[PBEsol] tetragonal Ni4GdAs2 (100) surface (P4_2/mnm, #136), film thickness 3.6 Å: surface energy = 1.79 J/m²
[r2SCAN] tetragonal Pt9Mn2Hf (P4/mmm, #123): density of states within about 0.4 eV of the Fermi energy = 0.648 states/eV per atom, degree of spin polarisation around E_F = 18.61 %, largest single-site spin moment (m_max) = 4.186 Bohr magnetons
[BEEF-vdW] tetragonal ordered Mg0.2Zn0.8Zr (101) surface (P4/mmm, #123), film thickness 13.0 Å: density of states within about 0.2 eV of the Fermi energy = 0.852 states/eV per atom
[PBEsol] cubic TaRb2Cl6 (Fm-3m, #225): lowest optical phonon frequency at Γ (imaginary shown as negative) = 41.95 1/cm
[PBEsol] rhombohedral Al4Co3 (R-3m, #166): cell volume per atom = 12.6 A^3/atom
[r2SCAN] orthorhombic Co3ReCu2Si3 (Amm2, #38): E_f = -0.19 eV/atom
[PBEsol] cubic inverse perovskite Ca3SiO, V_Si⁰ center, periodic cell with 40 atoms (remark: doubtful: the cell isn't fully relaxed): net spin magnetization integrated over the cell = 0.065 Bohr magnetons, largest single-site spin moment (m_max) = 0.001 Bohr magnetons
[HSEsol] orthorhombic Fe5Si (010) surface (Cmmm, #65), film thickness 17.7 Å: density of states within about 0.2 eV of the Fermi energy = 0.352 states/eV per atom, degree of spin polarisation around E_F = -36.58 %, largest single-site spin moment (m_max) = 3.098 Bohr magnetons
[r2SCAN] tetragonal MnHf4 (110) surface (I4/m, #87), film thickness 10.9 Å: work function Φ = 3.76 eV
[WC] cubic SnW3 (Pm-3n, #223): cell volume per atom = 16.6 A^3/atom
[HSE06+D3] monoclinic SnZrSe4 (P2_1/m, #11), 2D form, thickness of 2 layers: average nearest-neighbour interatomic distance = 2.664 Å, separation of the outermost nuclei along the surface normal = 9.717 Å, average layer spacing d_avg = 6.411 Å
[r2SCAN] tetragonal Pt8Hf (100) surface (I4/mmm, #139), film thickness 8.4 Å: calculated energy band gap = 0.00 eV